Compound	Space group	Theory	Remark	Volume [Å³ per atom]
CrCoB	Fmmm, #69	SevenNet-l3i5 (machine-learned potential)	-	9.0
Nb4VMn5	P4/mmm, #123	DFT (PBEsol)	-	13.4
Sn3GeC4	P-43m, #215	DFT (PBEsol)	-	14.9
Ti3Fe3As2P	P-6, #174	r2SCAN meta-GGA	-	12.9
CaSb	P6_3/mmc, #194	PET-OMat-S (machine-learned potential)	-	32.9
Ag7Au2Cu	Pm, #6	PET-OMat-S (machine-learned potential)	-	17.3
WPtAu	P4/nmm, #129	EAM (force field)	doubtful: it relaxed to a cell whose proportions differ from the given one's by over 8%	16.5
Mg2Sc2Pd5Pt7	I-42m, #121	HSE06 hybrid DFT	-	15.4